* chromium rhenium oxide (Cr₂ReO₆) [P3̄1m]: DFT-r2SCAN net spin moment 0.11 μ_B/atom
* potassium calcium tin oxide (K₂CaSnO₄) [C2/m]: G0W0 from r2SCAN computed difference between the direct and fundamental G0W0 band gaps without excitonic effects 0.00 eV